With DFT-LDA, we obtain for the (100) facet of chromium arsenide (Cr2As) in P4/nmm (5.2 Å thick) (remark: doubtful: it includes the strain energy of another functional's geometry) a surface energy σ of 2.5 J/m^2.
With SG4, we obtain for the (101) facet of beryllium copper iodide (BeCu2I4) in I-42m (21.0 Å thick) (remark: doubtful: it includes the strain energy of another functional's geometry) a surface energy σ of 0.1 J/m^2.
With PET-OMat-S (machine-learned potential), we obtain for the (11-20) facet of AsC2PTi4 in P-6m2 (7.8 Å thick) a surface energy σ of 2.1 J/m^2.
Calculations on the (101) facet of Y2ScAu2 intermetallic in P4/mbm (11.8 Å thick) with r²SCAN yield a surface energy σ of 1.2 J/m^2.
With r²SCAN, we obtain for the (110) facet of TaFe4Al3 intermetallic in P4/mmm (6.2 Å thick) a surface energy σ of 2.0 J/m^2.
With GGA-PBEsol, we obtain for the (001) facet of SrIn2Bi intermetallic in Pmmn (15.2 Å thick) a surface energy σ of 0.5 J/m^2.
With DFT-LDA, we obtain for the (10-11) facet of VMo6 intermetallic in R-3m (3.7 Å thick) (remark: doubtful: it includes the strain energy of another functional's geometry) a surface energy σ of 3.6 J/m^2.
With HISS, we obtain for the (010) facet of zirconium titanium molybdenum carbide (ZrTiMo2C4) in C2/m (7.7 Å thick) (remark: doubtful: it includes the strain energy of another functional's geometry) a surface energy σ of 3.3 J/m^2.